{"compound": "rhombohedral TiHfPb2O6", "space_group": "No. 146", "method": "DFT-HSE06", "net magnetic moment μ [μB/atom]": 0.0}
{"compound": "rhombohedral ReSn3In3Si2O9", "space_group": "No. 160", "method": "r2SCANh", "static relative permittivity": 20}
{"compound": "trigonal LiVS2 (lithium vanadium disulfide)", "space_group": "No. 164", "method": "DFT-r2SCAN", "rigidity modulus [GPa]": 45, "elastic modulus (E) [GPa]": 109}
{"compound": "Ga2GeTe", "space_group": "I-42d", "method": "DFT-r2SCAN", "net magnetic moment μ [μB/atom]": 0.0}
{"compound": "Sr3LaO4", "space_group": "Pm-3m", "system": "wavelength: 555, thickness: 200", "method": "DFT-PBEsol", "ΔR between polarizations at 555 nm [points]": 0}
{"compound": "cubic Sn24GaCsGe4Sb4", "space_group": "No. 216", "method": "DFT-HSE06", "computed band gap E_g [eV]": 0.7}
{"compound": "tetragonal TaMgN2", "space_group": "No. 141", "method": "r2SCAN, for the best-conducting or the mean polarisation", "lowest plasmon energy (best-conducting or mean polarization) [eV]": 2.39}
{"compound": "rhombohedral Zn4Ca3ON4", "space_group": "No. 166", "method": "r2SCAN with the gap of HSE06, with independent particles", "imaginary refractive index k of the film at 193 nm": 1.22, "optical constant n of the film at a wavelength of 193 nm": 2.32}